We ran HSE06-D3(BJ)//r2SCAN+rVV10 on the reaction N-H* + AlMe2(OiPr) → N-AlMe(OiPr)* + CH4 (first ligand exchange) on NH2-covered α-cristobalite SiO2(101) (4.9 groups per 100 Å²) (surface cell area 1.63 nm²) (remark: r2SCAN+rVV10 missed its lab check on barriers; the surface is metastable, as it has a lower form) and found that its forward reaction barrier from the adsorbed state is 1.37 eV, its saddle-point energy relative to the separated reactants is -0.34 eV and its E_b,rev referenced to the adsorbed products is 2.11 eV.
We ran rev-vdW-DF2//r2SCAN+rVV10 on the reaction Zr(NMe2)4 → C8H23N4Zr* + H* (by C-H scission; Zr(NMe2)4 = tetrakis(dimethylamido)zirconium) on bare W(110) slab (1.13 nm² surface unit cell) (remark: r2SCAN+rVV10 missed its lab check on barriers) and found that its transition-state energy relative to the adsorbed state is 0.37 eV and its E_TS − E(separated reactants) is -3.21 eV.
We ran RPBE//r2SCAN+rVV10 on the etch step *ReCl4 + *Cl → ReCl5(g) (the Re is an adatom, and takes Cl from the terrace) on Re(0001) with 5.7 Cl per nm² on its terrace (1.05 nm² cell) (remark: not checked against measurements; the saddle may be that of another motion) and found that its reaction barrier is 0.47 eV.
When the reaction Ru(dmbd)(CO)3 → C9H9O3Ru* + H* (dissociative adsorption; dmbd = 2,3-dimethylbutadiene) on uncovered Pt(111) surface (surface cell area 1.07 nm²) is calculated with rev-vdW-DF2//r2SCAN+rVV10 (remark: r2SCAN+rVV10 missed its lab check on barriers; a higher saddle may lie on the way; its electronic state is in doubt), the forward reaction barrier from the adsorbed state is 1.11 eV, the saddle-point energy relative to the separated reactants is -1.16 eV, the reverse activation barrier E_a(rev) is 0.94 eV and the maximum uphill energy along the reaction pathway, from any state to any later one is 1.11 eV.
When the reaction SiMe3(NMe2) → SiMe3* + NMe2* (SiMe3(NMe2) = (dimethylamino)trimethylsilane) on clean a-HfO2 surface (1.19 nm² surface unit cell) is calculated with rev-vdW-DF2//r2SCAN+rVV10 (remark: r2SCAN+rVV10 missed its lab check on barriers; a lower path may exist; one patch of a glass that a learned potential made), the transition-state energy relative to the adsorbed state is 0.89 eV and the E_TS − E(separated reactants) is -0.65 eV.
When the reaction Si3H8(g) + H* → SiH3* + Si2H6(g) (exchange with a surface group; the molecule's Si atom gives one of its own H atoms to the leaving group, and takes the surface's) at a surface Si atom on H-covered Si(001)-2×1, strained by −1.5% in its plane (2.29 nm² cell) is calculated with ωB97M-V//r2SCAN+rVV10 (remark: not checked against measurements; a higher saddle may lie on the way), the forward reaction barrier from the adsorbed state is 2.04 eV, the saddle-point energy relative to the separated reactants is 1.45 eV, the E_b,rev referenced to the adsorbed products is 2.13 eV and the ΔE‡_overall, largest rise from any state to a subsequent one, desorption step included is 2.04 eV.
We ran optB88-vdW//r2SCAN+rVV10 on the reaction N-H* + HfCpCl3 → N-Hf(C5H5)Cl2* + HCl (HfCpCl3 = trichloro(cyclopentadienyl)hafnium) on NH2/NH3-terminated AlN(0001), with NH2 on 3/4 and NH3 on 1/4 of the topmost Al atoms (1.00 nm² surface unit cell) (remark: r2SCAN+rVV10 missed its lab check on barriers; the polar slab has an unscreened field) and found that its transition-state energy relative to the adsorbed state is 1.09 eV and its E_TS − E(separated reactants) is 0.33 eV.
When the reaction O-H* + RuO4 → O-RuO3(OH)* on amorphous MoO3 with 4.1 OH/nm² (model of the native oxide on Mo) (1.46 nm² surface unit cell) is calculated with HSE06-D3(BJ)//r2SCAN+rVV10 (remark: r2SCAN+rVV10 missed its lab check on barriers; from a constrained structure, not a true saddle; one patch of a glass that a learned potential made), the transition-state energy relative to the adsorbed state is 1.06 eV and the E_TS − E(separated reactants) is 0.64 eV.
When the reaction Zr-O + H2O → Zr-OH + H-O of one molecule with one Zr-O bond in ZrSiO4 with an amorphous structure (for the bond that gave the lowest TS in the search) is calculated with rev-vdW-DF2 on r2SCAN+rVV10 geometries (remark: barely checked against measurements; a learned potential made the glass; probably about 0.2 eV too low, to judge by coupled cluster on molecules; the search is unsure in glasses with a metal; the attacked bond doesn't fully break), the E_a (from the molecule's lowest state next to the bond) is 0.33 eV.
When the reaction H2S → SH* + H* (dissociative adsorption) on 0.25 ML O(hcp)/Ru(0001) in the (2×2) phase (surface cell area 1.01 nm²) is calculated with RPBE//r2SCAN+rVV10 (remark: r2SCAN+rVV10 missed its lab check on barriers), the forward reaction barrier from the adsorbed state is 0.44 eV, the saddle-point energy relative to the separated reactants is -0.14 eV and the reverse activation barrier E_a(rev) is 0.11 eV.
When the reaction Si2H6(g) + H* → SiH3* + SiH4(g) (exchange with a surface group; the molecule's Si atom gives one of its own H atoms to the leaving group, and takes the surface's) at a surface Si atom on H-covered Si0.75Ge0.25(001)-2×1, coherently strained to Si (−1.0% in-plane strain) (surface cell area 2.36 nm²) is calculated with HSE06-D3(BJ)//r2SCAN+rVV10 (remark: not checked against measurements; one random arrangement of the alloy), the forward reaction barrier from the adsorbed state is 1.90 eV, the saddle-point energy relative to the separated reactants is 1.36 eV, the E_b,rev referenced to the adsorbed products is 1.98 eV and the ΔE‡_overall, largest rise from any state to a subsequent one, desorption step included is 1.90 eV.
When the reaction H* + H* → H2(g) (recombinative desorption) with one atom from each of two neighbouring top atoms that aren't dimerised (GeH-H and GeH-H) on biaxially strained H-covered Ge(001)-(2×1), ε = −1.5% (surface cell area 2.48 nm²) is calculated with rev-vdW-DF2//r2SCAN+rVV10 (remark: r2SCAN+rVV10 missed its lab check on barriers; a lower path may exist), the energy barrier is 1.87 eV and the backward barrier from an intermediate is 2.04 eV.
We ran r2SCAN+rVV10 on the reaction N-H* + BCl3 → N-BCl2* + HCl on a-Si3N4 with an areal density of 4.3 per nm² for NH2 and 4.3 per nm² for NH (1.16 nm² surface unit cell) (remark: this method missed its lab check on barriers; includes a surface proton's move; its edge-sharing tetrahedra may be unusually reactive; one patch of a glass that a learned potential made; the slab has a lower form) and found that its transition-state energy relative to the adsorbed state is 0.56 eV.
When the reaction SiH2(g) + H* → SiH3* (insertion in a surface bond) at a surface Si atom at a step's edge on H-covered 4H-SiC(000-1) with bilayer steps (2.62 nm² cell) is calculated with rev-vdW-DF2//r2SCAN+rVV10 (remark: not checked against measurements), the forward reaction barrier from the adsorbed state is 0.23 eV and the reverse activation barrier E_a(rev) is 1.54 eV.
We ran rev-vdW-DF2//r2SCAN+rVV10 on the reaction O-H* + MoCp2H2 → O-MoH2(C5H5)* + CpH (MoCp2H2 = bis(cyclopentadienyl)dihydridomolybdenum) on hydroxylated monoclinic ZrO2(-111), with 4.5 bridging OH per nm² (1.33 nm² cell) (remark: r2SCAN+rVV10 missed its lab check on barriers; includes a rearrangement of the surface) and found that its transition-state energy relative to the adsorbed state is 1.55 eV.
We ran r2SCAN+rVV10 on the reaction acetone → C3H5O* + H* (by C-H scission) on bare Mo(110) slab (1.12 nm² surface unit cell) (remark: this method missed its lab check on barriers; the adsorbed molecule has a nearly broken bond) and found that its transition-state energy relative to the adsorbed state is 0.41 eV.
When the reaction AsH3(g) + CH3* → AsH2* + CH4(g) (exchange with a surface group; the molecule's H atom bonds to the surface group's C atom, and the rest of the molecule stays on the surface) at a surface Ga atom at the trench's edge on GaAs (001) (beta2(2x4) reconstruction, otherwise clean) (As-H at a neighbouring site, 2.55 nm² periodic surface cell) is calculated with rev-vdW-DF2//r2SCAN+rVV10 (remark: not checked against measurements), the forward reaction barrier from the adsorbed state is 1.31 eV, the saddle-point energy relative to the separated reactants is 0.83 eV and the E_b,rev referenced to the adsorbed products is 1.34 eV.
When the reaction Ru(EtCp)(NC4H4) → Ru(NC4H4)* + EtCp* (Ru(EtCp)(NC4H4) = (ethylcyclopentadienyl)(pyrrolyl)ruthenium) on Cu2O(100) with 5.6 bridging OH per nm² (a model of copper's native oxide) (1.43 nm² cell) is calculated with optB88-vdW//r2SCAN+rVV10 (remark: r2SCAN+rVV10 missed its lab check on barriers), the transition-state energy relative to the adsorbed state is 3.44 eV and the E_TS − E(separated reactants) is 2.22 eV.
When the etch step (*Si)2(*SiH)GeF + HF(g) + H2O(g) → (*Si)(*SiH)GeF2 + *SiH + H2O(g) (HF breaking the Ge-Si back bond, with H2O as the proton's relay) on (100)-(2×1) Si0.5Ge0.5 with one H on each dimer atom (bonded neighbors of one Ge in the initial state: F (1.76 Å), Si (2.40 Å), Si (2.41 Å), Si (2.45 Å), lateral cell area 1.22 nm²) is calculated with HSE06-D3(BJ)//r2SCAN+rVV10 (remark: r2SCAN+rVV10 missed its lab check on barriers; one random arrangement of the alloy; other bonds change too), the intrinsic barrier from the adsorbed state is 1.97 eV, the transition-state energy vs. reactants at infinite separation is 1.03 eV and the reverse barrier height referenced to the adsorbed products is 1.27 eV.
When the reaction 2 N (adatoms) → N2(g) (desorption of a group V dimer) at two adatoms in neighbouring hollows (bare N and bare N) on clean GaN(0001) with N adatoms, strained by +1.5% in its plane (not counting the cost of moving one adatom there from the 2×2 pattern, 1.08 nm² cell) is calculated with rev-vdW-DF2//r2SCAN+rVV10 (remark: not checked against measurements; a spin crossing wasn't calculated; its electronic state is in doubt), the energy barrier is 2.47 eV.
We ran rev-vdW-DF2//r2SCAN+rVV10 on the reaction O-H* + HfCl4 → O-HfCl3* + HCl (first ligand exchange) on hydroxylated β-Ga2O3(010), with 5.8 terminal OH and 5.8 bridging OH per nm² (1.37 nm² cell) (remark: r2SCAN+rVV10 missed its lab check on barriers; a higher saddle may lie on the way) and found that its forward reaction barrier from the adsorbed state is 1.52 eV, its saddle-point energy relative to the separated reactants is -0.65 eV, its E_b,rev referenced to the adsorbed products is 0.02 eV and its ΔE‡_overall, largest rise from any state to a subsequent one, desorption step included is 1.63 eV.
We ran r2SCAN+rVV10 on the reaction SiH2Cl2 → SiH2Cl* + Cl* (dissociative adsorption) on uncovered Cu(111) surface (surface cell area 0.88 nm²) (remark: this method missed its lab check on barriers) and found that its forward reaction barrier from the adsorbed state is 0.45 eV, its saddle-point energy relative to the separated reactants is -0.34 eV, its reverse activation barrier E_a(rev) is 0.90 eV and its maximum uphill energy along the reaction pathway, from any state to any later one is 0.45 eV.
When the reaction Si-CH3 + HF → Si-F + CH4 of one molecule with one Si-CH3 bond in Si22C22O33H66 model of organosilicate glass (SiCOH) with a methyl-to-silicon ratio of 1 (for the bond that gave the lowest TS in the search) is calculated with rev-vdW-DF2 on r2SCAN+rVV10 geometries (remark: barely checked against measurements; the glass is a bond-switching model; probably about 0.2 eV too low, to judge by coupled cluster on molecules), the E_a (from the molecule's lowest state next to the bond) is 1.72 eV.
We ran RPBE//r2SCAN+rVV10 on the reaction Mg(C5H5)2(g) + H* → MgC5H5* + C5H6(g) (exchange with a surface group; the molecule's C atom bonds to the surface group's H atom, and the rest of the molecule stays on the surface) at a surface P atom on H-covered InP(001)-2×2 (one H on each dimer, 1.39 nm² cell) (remark: not checked against measurements) and found that its forward reaction barrier from the adsorbed state is 0.62 eV, its saddle-point energy relative to the separated reactants is 1.14 eV, its E_b,rev referenced to the adsorbed products is 0.17 eV and its ΔE‡_overall, largest rise from any state to a subsequent one, desorption step included is 1.14 eV.
When the reaction O-H* + SiHCl3 → O-SiHCl2* + HCl (first ligand exchange) on non-crystalline InGaZnO4 bearing 6.9 surface OH groups per nm² (1.16 nm² surface cell) is calculated with RPBE//r2SCAN+rVV10 (remark: r2SCAN+rVV10 missed its lab check on barriers; a higher saddle may lie on the way; one patch of a glass that a learned potential made; other bonds change too), the barrier height ΔE‡ referenced to the adsorbed reactant state is -0.50 eV and the effective activation barrier E_eff (maximum height of any state above any preceding state, desorption included) is 0.66 eV.
When the reaction GeH4(g) + Cl* → H* + GeH3Cl(g) (exchange with a surface group; the two bonds swap partners) at a surface Sn atom next to Ge on Cl-covered Ge(001)-2×1 (surface cell area 2.56 nm²) is calculated with rev-vdW-DF2//r2SCAN+rVV10 (remark: not checked against measurements), the forward reaction barrier from the adsorbed state is 1.22 eV, the saddle-point energy relative to the separated reactants is 1.09 eV, the E_b,rev referenced to the adsorbed products is 1.02 eV and the ΔE‡_overall, largest rise from any state to a subsequent one, desorption step included is 1.22 eV.
When the reaction O-H* + RuCpEt(CO)2 → O-Ru(C5H5)(CO)2* + C2H6 (RuCpEt(CO)2 = dicarbonyl(cyclopentadienyl)(ethyl)ruthenium) on non-crystalline Ta2O5 with 4.7 surface OH groups per square nanometer (1.27 nm² surface unit cell) is calculated with r2SCAN+rVV10 (remark: this method missed its lab check on barriers; one patch of a glass that a learned potential made; the slab has a lower form), the transition-state energy relative to the adsorbed state is 1.14 eV and the E_TS − E(separated reactants) is -0.01 eV.